r2SCAN meta-GGA run on LuLaRu6Si4 (space group P6/mmm), -3% biaxial strain in the (0001) plane, other dimensions held finished: DOS near EF (about ±0.4 eV) = 0.718 states/eV per atom, average in-plane stress (tensile positive) = -14.63 GPa
r2SCAN meta-GGA run on HfWSiGeO₈ (space group Imm2, #44) (remark: doubtful: it includes the strain energy of another functional's geometry) finished: formation energy from the elements = -2.55 eV per atom
DFT (PBE) run on ZnAl₂O₄ spinel, -1.5% biaxial strain in the (001) plane finished: total energy per atom referenced to zero strain = 3.912 meV/atom, average in-plane stress (tensile positive) = -4.134 GPa
RPBE run on ZrWMo₂N₄ (space group P-3m1, #164) finished: calculated VBM–CBM gap = 0.00 eV
DFT (PBEsol) run on Al₃As₂Sb (space group Imm2, #44) finished: formation energy from the elements = -0.31 eV per atom
HSE06@PBE run on WMoO₆ (space group Imma, #74), +3% biaxial strain in the (001) plane, other dimensions held finished: calculated VBM–CBM gap = 1.72 eV
DFT (PBE) run on Tb4Fe13B4 (space group Cmmm) finished: lattice parameter a = 12.24 Å, b lattice parameter = 12.27 Å, c-axis length = 3.963 Å
DFT (PBE) run on Pt₇FeNi₈ (space group Fmmm, #69), on the lattice of Mn7FeNi8 finished: DOS near EF (about ±0.4 eV) = 1.359 states/eV per atom, electron spin polarization in an energy window around EF = -19.76 %, largest local magnetic moment (spin contribution) = 2.919 μB
SevenNet-0 (machine-learned potential) run on ZrMoN2 (space group P-6m2), -1% biaxial strain in the (10-10) plane finished: mean atomic volume = 10.7 Å³ per atom
DFT (PBE) run on InSbSeTe₂, two-dimensional (2D) nanosheet (remark: doubtful) finished: electron affinity = 5.10 eV
HSE06 hybrid DFT run on AgBi₂S₃Br (space group P2₁/m, #11) finished: calculated smallest direct gap = 1.991 eV
DFT (PBEsol) run on cubic SrTiO3 (space group Pm-3m) finished: formation energy from the elements = -3.27 eV per atom [measured: formation enthalpy = -400.9 kcal/mol, or -3.477 eV/atom (298 K)]